DFT results

We ran PBE+D3(BJ) on neutral Li$_\text{i}$ in NbW$_{3}$S$_{8}$ (space group No. 25) (simulation box of 24 atoms) and found that its N(E) within ~0.4 eV of E$_{F}$ is 0.131 states/eV per atom.

We ran r2SCAN on neutral Vac$_\text{Ag}$ in BaAgAs (space group No. 194) (24-atom host supercell, chemical potentials taken from the elemental phases) and found that its formation enthalpy is 0.6 eV.

When a (11-20)-oriented surface of PbSnSSe (space group No. 160) (thickness t = 8.4 Å) is calculated with HSE06, the calculated E$_{g}$ (direct) is 1.529 eV.

When N$_\text{O}$ (next to 3 Sn) in HfSnO$_{4}$ (space group No. 164) (1 of 16 replaced) is calculated with PBE+D3(BJ), the total magnetic moment per cell is 0.999 μB.